First-principles data

* RhGeTe (space group #61): DFT-r2SCAN compression modulus 119 GPa
* TaW2Mo (space group #47): DFT-r2SCAN width of the hyperbolic region 0.00 eV, average interband dielectric loss factor ε″ over the 800–2500 nm band 32